{"formula": "4H-SiC", "case": "Al_Si, 4H polytype, charge 0, spin 1/2, on the hexagonal site of Si, about C1 symmetry, nucleus: C with 4 Si at 1.88 to 1.90 Å, 3.01 Å from the atom with the most spin", "xc": "PBEsol on HSE06 geometries", "remark": "the cell is far too small for this state; sensitive to the k-mesh; rough, as it's sensitive to the k-mesh", "¹³C Fermi contact term a [MHz]": 2.25, "dipolar ¹³C hyperfine coupling constant T (A∥ = a_iso + 2T) [MHz]": 4.20}
{"formula": "free-standing (001) slab of monoclinic (P21/c) HfO2 with 6 cation layers", "case": "uncovered surfaces", "xc": "LDA on r2SCAN+rVV10 geometries", "remark": "not checked against measurements", "surface energy σ (mean of both faces) [J/m²]": 1.99, "relative energy ΔE referenced to monoclinic P21/c bulk [meV per cation]": 545.2, "abs. face-to-face vacuum-level offset [eV]": 0.00}